DFT results

According to rev-vdW-DF2, the surface reaction HI_ads + F_ads → HF_ads + I_ads on Rh(111) (remark: not checked against measurements) has a reaction energy at infinite separation of the adsorbed species of -1.82 eV.
At the r2SCAN-D4/SMD//B3LYP-D4 level, Si–N bond rupture upon HF attack on the silicon nitride model compound SiF$_3$-N(SiH$_3$)$_2$ in aqueous media (3 added explicit waters, c(etchant) = 1 mol/L, along the associative path) (remark: this method missed its lab check) shows a free energy of adduct intermediate IM3 with respect to the isolated reactants at 25 °C of -31.2 kJ mol⁻¹, a Gibbs free energy of the fourth transition state (Si-N bond cleavage) relative to the separated reactants at 25 °C of -21.7 kJ mol⁻¹ and a ΔG(separated reactants → product complex) at 25 °C of -41.6 kJ mol⁻¹.
According to HSE06 + Boltzmann transport with a constant mean free path, Zr2TlC in P63/mmc (r2SCAN structure) (remark: the same calculation in r2SCAN missed its lab check; so anisotropic that a polycrystal's value can lie far from the mean) has a normal Hall coefficient at 295 K (low field along a, negative for n-type conduction) of 6.98 ×10⁻¹⁰ m³/C, a R$_H$ (ordinary, B → 0, B ∥ c, T = 295 K, negative if electron-like) of 5.34 ×10⁻¹⁰ m³/C and a direction-averaged ordinary low-field Hall coefficient R$_H$ at 295 K (negative for electrons) of 6.43 ×10⁻¹⁰ m³/C.
According to HSE06, a substitutional Rh impurity at the Ga site in InGaZnO$_4$ in P2/m (Ga and Zn ordered in rows, charge +1, spin 1/2, about Cs symmetry, nucleus: Ga with 5 O at 1.85 to 2.19 Å, 3.4 Å from the atom with the most spin, mean of 2 alike) (remark: the isotropic part lacks core polarization) has a smallest-magnitude principal value of the ⁶⁹Ga hyperfine tensor of 58.2 MHz, an intermediate-magnitude principal value of the ⁶⁹Ga hyperfine tensor of 58.8 MHz and a ⁶⁹Ga principal hyperfine coupling constant (largest in magnitude) of 76.2 MHz.